Computed values

Crystal, Space group, Case, Functional, Remark, Result
SrAu5, "P6/mmm, #191", -, WC, -, density of states within about 0.2 eV of the Fermi level 0.348 states/eV per atom
rhombohedral Sb, "R-3m, #166", -0.5% uniaxial strain along [11-20], PBEsol, doubtful, density of states within about 0.2 eV of the Fermi level 0.090 states/eV per atom
Mg3Sb2As2P2, "Cmm2, #35", -, PBEsol, -, density of states within about 0.2 eV of the Fermi level 0.253 states/eV per atom
PbZnSeTe, "R3m, #160", -, LDA, -, density of states within about 0.2 eV of the Fermi level 0.121 states/eV per atom
HgIn, R-3m, -, r2SCAN+SOC, -, density of states within about 0.2 eV of the Fermi level 0.418 states/eV per atom; mean Fermi velocity 12.67 10⁵ m/s
NaSnP, "P4/nmm, #129", -, revPBE, -, density of states within about 0.2 eV of the Fermi level 0.467 states/eV per atom
VTaC2, "R-3m, #166", -, PBE, -, density of states within about 0.2 eV of the Fermi level 0.478 states/eV per atom
rock-salt LaSe, "Fm-3m, #225", -, PBEsol, -, density of states within about 0.2 eV of the Fermi level 0.642 states/eV per atom; mean Fermi velocity 6.416 10⁵ m/s
Hf2PtNiSi4, "Pm, #6", -, PBEsol, -, density of states within about 0.2 eV of the Fermi level 0.332 states/eV per atom
CaCu5-type GdCu5, -, -, PBEsol, -, density of states within about 0.2 eV of the Fermi level 0.587 states/eV per atom; spin polarisation near the Fermi level 2.63 %
NbMo, "Cmmm, #65", "+3% biaxial strain in the (100) plane, other dimensions held", LDA, -, "density of states within about 0.2 eV of the Fermi level 0.675 states/eV per atom; mean Fermi velocity 7.194 10⁵ m/s; energy relative to the unstrained cell 46.51 meV/atom; mean in-plane stress, positive in tension 14.73 GPa"
WZrS3Se, "P3m1, #156", -, r2SCAN+rVV10, doubtful, density of states within about 0.2 eV of the Fermi level 0.210 states/eV per atom
HfVSi4, Amm2, at 20 GPa, PBEsol, -, density of states within about 0.2 eV of the Fermi level 0.509 states/eV per atom
Cu2Zn3O5, "R3m, #160", -, PBE, -, density of states within about 0.2 eV of the Fermi level 0.575 states/eV per atom; largest spin moment on one atom 0.039 μB
Ag, "Fm-3m, #225", -, AM05, doubtful, density of states within about 0.2 eV of the Fermi level 0.271 states/eV per atom
TaNbN2, "P-6m2, #187", on the lattice of TaVN2, PBEsol, -, density of states within about 0.2 eV of the Fermi level 0.098 states/eV per atom